First-principles data

Cd8Se3STe4 (P3m1) by HSE06 (remark: doubtful: it includes the strain energy of another functional's geometry) => mixing enthalpy with respect to P3m1 Cd2STe and P3m1 Cd2SeTe 0.131 meV/atom